First-principles data

formula & case & theory & remark & result \\
\hline
dissociation of TaCl$_{2}$ into TaCl and Cl in the gas phase & - & r2SCAN-D4//ωB97X-D3(BJ) & not checked against measurements; includes a large, rough spin-orbit shift; a ground state's spin is unsure & 0 K bond dissociation energy 5.45 eV \\
the reaction CH3NH* → CH3* + NH* on Ru(10-11) & - & harmonic transition-state theory on optB88-vdW//rev-vdW-DF2 & the same calculation in rev-vdW-DF2 missed its lab check on barriers & log10 of the forward rate constant in s⁻¹ at 200 °C 0.5; log10 of the forward rate constant in s⁻¹ at 300 °C 2.8; log10 of the forward rate constant in s⁻¹ at 400 °C 4.4; log10 k$_{b}$ (s⁻¹ per site, unit coverages) at 300 °C -5.8 \\
gas-phase dissociative ionization e⁻ + GeCl2(OtBu) → GeCl(OtBu) + Cl⁺ + 2 e⁻ & - & PBE0-D3(BJ)//ωB97X-D3(BJ) & not checked against measurements & thermodynamic energy threshold E$_{thr}$ at 0 K 14.98 eV \\
hydroxylated monoclinic ZrO2(001), with 7.5 bridging OH per nm² & reaction O-H* + O-HfCl3* → (O)2HfCl2* + HCl (later ligand exchange; following O-H* + HfCl4 → O-HfCl3* + HCl; the grafted Hf is bonded to two O and one OH of the surface), 1.07 nm² cell & HSE06-D3(BJ)//r2SCAN+rVV10 & not checked against measurements & energy of reaction to the separated products 2.34 eV; reaction energy to the separated products at the best site found 1.56 eV; ΔE(ads. products), pre-desorption reaction energy 1.86 eV; desorption energy of the gaseous product 0.48 eV \\
neutral Zn atom interacting with a neutral Re atom in vacuum & lowest electronic state found, head-on collision, by centre-of-mass energy & scalar-relativistic CCSD(T) & not checked against measurements; lacks spin-orbit coupling, which matters here; less sure, as one determinant describes the pair poorly & internuclear separation at closest approach for E = 30 eV 1.395 angstrom \\
Cu2O(100) with 5.6 bridging OH per nm² (a model of copper's native oxide), carrying the product of RuCp2 → C10H9Ru* + H* (by C-H scission, and then H2O leaves to the gas, taking the surface's OH with it) & H2 adsorbed, 1.43 nm² cell & transition-state theory on rev-vdW-DF2//r2SCAN+rVV10 & not checked against measurements; the precursor's own reaction is doubtful & log10[k$_{des}$,mol (s⁻¹)] at 150 °C 12.7; log10[k$_{des}$,mol (s⁻¹)] at 250 °C 12.7; log10[k$_{des}$,mol (s⁻¹)] at 350 °C 12.6; log10[k$_{des}$,mol (s⁻¹)] at 450 °C 12.6 \\
amorphous HfO$_{2}$ surface bearing 6.7 OH groups per nm² & reaction HCOOH → O2CH* + H* (by O-H scission), 1.19 nm² cell & ωB97M-V//r2SCAN+rVV10 & not checked against measurements; one patch of a glass that a learned potential made; other bonds change too & energy of the adsorbed products relative to the separated reactants -1.46 eV \\
polar orthorhombic (Pca21) ZrO2 with Te on 6.25% of the cation sites & stress-free, one quasi-random Zr30Te2O64 cell, single domain, axis 1 the long one and 3 along the polarization as counted from fluorite & DFT (LDA) & not checked against measurements & piezoelectric tensor component d$_{33}$ -2.4 pm/V; piezoelectric tensor component d$_{31}$ -1.4 pm/V; piezoelectric tensor component d$_{32}$ -2.4 pm/V; piezoelectric tensor component d$_{15}$ -2.3 pm/V; piezoelectric tensor component d$_{24}$ 8.3 pm/V; effective d33,f of a film clamped by its substrate, along c -3.82 pm/V \\